## LiMgBeAlTe4 (I-4)
r2SCAN+rVV10 results
net magnetization: 0.0 Bohr magnetons per atom

## CoP (P21/c)
DFT-r2SCAN results
remark: the magnetic order is undecided
net magnetization: 0.0 Bohr magnetons per atom

## Zr4NbAgIn2 (I4/mcm)
DFT-r2SCAN results
remark: the magnetic order is undecided
net magnetization: 0.0 Bohr magnetons per atom

## Zn3BeO4 (Pmn2_1)
DFT-HSE06 results
net magnetization: 0.0 Bohr magnetons per atom

## Zn3V2O8 (P21/c)
DFT-r2SCAN results
net magnetization: 0.0 Bohr magnetons per atom

## BeB12H12 (P6_2)
DFT-r2SCAN results
net magnetization: 0.0 Bohr magnetons per atom

## TiMoSb (I4/mmm)
DFT-r2SCAN results
net magnetization: 0.0 Bohr magnetons per atom

## MgZnSiO4 (Pnma)
HSEsol results
net magnetization: 0.0 Bohr magnetons per atom

## MgHf4N5 (I4/m)
DFT-r2SCAN results
net magnetization: 0.0 Bohr magnetons per atom

## AgIrO3 (Fd-3m)
DFT-r2SCAN results
net magnetization: 0.0 Bohr magnetons per atom

## Hf2ZrSn2N2 (P6_3/mmc)
DFT-r2SCAN results
net magnetization: 0.0 Bohr magnetons per atom

## GeSb2Te5 (C2/m)
r2SCAN+rVV10 results
net magnetization: 0.0 Bohr magnetons per atom

## CsCu4Sb3 (P4/mmm)
r2SCAN+rVV10 results
net magnetization: 0.0 Bohr magnetons per atom

## SrLaAlGeO6 (R3)
DFT-r2SCAN results
net magnetization: 0.0 Bohr magnetons per atom

## SrAg7FeV7F48 (C2/m)
DFT-r2SCAN results
remark: the magnetic order is undecided
net magnetization: 0.1 Bohr magnetons per atom

## NiPt3 (P4/mmm)
DFT-r2SCAN results
net magnetization: 0.5 Bohr magnetons per atom

## CsBaMgF5 (P4/nmm)
r2SCAN+rVV10 results
net magnetization: 0.0 Bohr magnetons per atom

## Nb2TeBr3 (P-1)
r2SCAN+D4 results
net magnetization: 0.0 Bohr magnetons per atom

## BeHPO4·H2O (P1)
r2SCAN+rVV10 results
net magnetization: 0.0 Bohr magnetons per atom

## NaInGe2O6 (C2/c)
DFT-HSE06 results
net magnetization: 0.0 Bohr magnetons per atom

## Mg6CoO7 (R-3)
DFT-HSE06 results
remark: the magnetic order is undecided
net magnetization: 0.2 Bohr magnetons per atom

## Mg17Ni18RhO36 (C2/m)
r2SCAN+U results
net magnetization: 0.0 Bohr magnetons per atom

## WSi2P4 (P6_3/mmc)
r2SCAN+rVV10 results
net magnetization: 0.0 Bohr magnetons per atom

## Ni3Zn2Ge4 (P-3m1)
DFT-r2SCAN results
net magnetization: 0.0 Bohr magnetons per atom

## Ba2AlSbS5 (Pnma)
HSEsol results
net magnetization: 0.0 Bohr magnetons per atom

## Os3Ir7Al11 (R3m)
DFT-r2SCAN results
net magnetization: 0.0 Bohr magnetons per atom

## CsHf3Ta2B12 (Pbcm)
DFT-r2SCAN results
net magnetization: 0.0 Bohr magnetons per atom

## Zn2Sc3In5Sn2O18 (P3)
DFT-r2SCAN results
net magnetization: 0.0 Bohr magnetons per atom

## Na2SrGeS4 (Fmm2)
DFT-r2SCAN results
net magnetization: 0.0 Bohr magnetons per atom

## Sm3SbO7 (Cmcm)
DFT-r2SCAN results
remark: 4f moments left out
net magnetization: 0.0 Bohr magnetons per atom

## Sr2Pa2O7 (Fd-3m)
SCAN results
net magnetization: 0.0 Bohr magnetons per atom

## NaBa12Ag6 (Im-3)
DFT-r2SCAN results
remark: the magnetic order is undecided
net magnetization: 0.0 Bohr magnetons per atom